With r²SCAN+rVV10, we obtain for a surface Si atom (bonded to 3 Si, and to O of the adsorbate; 0.3 Å below the adsorbate-free surface's top heavy atom; one of 2 alike) beside reacted H2O2 (split into 2 × OH (on Si)) on bare Si(100), with buckled dimers (p(2×2)) (coverage 0.85 per nm²) (remark: other products may be lower) a shortest Si–Si bond length of 2.36 Å, a largest bonded Si–Si distance of 2.40 Å and a surface–adsorbate Si–O bond length of 1.67 Å.